First-principles data

LAK on r2SCAN geometries run on InAlP2 (P-4m2) doped with carbon to 6.8×10²⁰ cm⁻³ (6.25% of the aluminum sites), ordered alloy, neutral dopants (periodic supercell), pristine r2SCAN lattice, site symmetry C_s, spin-orbit coupling excluded (remark: not checked against measurements; another form is close in energy, and other methods may prefer it) finished: calculated lowest min.-spin in-gap IB mean energy, E − E_VBM = 1.57 eV, calculated bottom of the lowest minority-spin dopant-induced band in the gap, with respect to the VBM = 1.47 eV, calculated upper edge of the lowest impurity band for minority spin in the forbidden gap relative to the valence-band top = 1.63 eV, occupancy of the lowest minority-spin impurity band in the band gap = 0.0 %, C character of the lowest minority spin in-gap impurity band = 35 %, lowest minority-spin in-gap IB weight on C's neighbors = 18 %
r2SCAN meta-GGA run on Mg-doped 3C-SiC (F-43m, 7.6×10²⁰ cm⁻³, 1.56% of Si sites substituted), periodically repeated neutral dopants, lattice constants fixed at the undoped r2SCAN values, no SOC (remark: not checked against measurements; the valence band edge is ill-defined) finished: calculated lowest min.-spin in-gap IB mean energy, E − E_VBM = 0.15 eV, calculated bottom of the lowest minority-spin dopant-induced band in the gap, with respect to the VBM = -0.05 eV, calculated upper edge of the lowest impurity band for minority spin in the forbidden gap relative to the valence-band top = 0.60 eV, occupancy of the lowest minority-spin impurity band in the band gap = 93 %, Mg character of the lowest minority spin in-gap impurity band = 6 %, lowest minority-spin in-gap IB weight on Mg's neighbors = 48 %
TASK on r2SCAN geometries run on 1.3×10²¹ cm⁻³ Be-doped SiC (polytype 4H, P63mc, C-site dopant fraction 2.78%), uncharged dopants in a regular array, each on a quasi-cubic site next to 4 silicon atoms, r2SCAN lattice as before doping, 3m symmetry at the dopant, SOC ignored (remark: not checked against measurements; another form is close in energy, and other methods may prefer it; the valence band edge is ill-defined) finished: calculated lowest min.-spin in-gap IB mean energy, E − E_VBM = 0.97 eV, calculated bottom of the lowest minority-spin dopant-induced band in the gap, with respect to the VBM = 0.82 eV, calculated upper edge of the lowest impurity band for minority spin in the forbidden gap relative to the valence-band top = 1.13 eV, occupancy of the lowest minority-spin impurity band in the band gap = 91 %, Be character of the lowest minority spin in-gap impurity band = 27 %, lowest minority-spin in-gap IB weight on Be's neighbors = 31 %
LAK on r2SCAN geometries run on Zn-doped 3C-SiC (F-43m, 7.6×10²⁰ cm⁻³, 1.56% of Si sites substituted), periodically repeated neutral dopants, lattice constants fixed at the undoped r2SCAN values, no SOC (remark: not checked against measurements; the valence band edge is ill-defined) finished: calculated lowest min.-spin in-gap IB mean energy, E − E_VBM = 0.21 eV, calculated bottom of the lowest minority-spin dopant-induced band in the gap, with respect to the VBM = 0.04 eV, calculated upper edge of the lowest impurity band for minority spin in the forbidden gap relative to the valence-band top = 0.64 eV, occupancy of the lowest minority-spin impurity band in the band gap = 92 %, Zn character of the lowest minority spin in-gap impurity band = 19 %, lowest minority-spin in-gap IB weight on Zn's neighbors = 42 %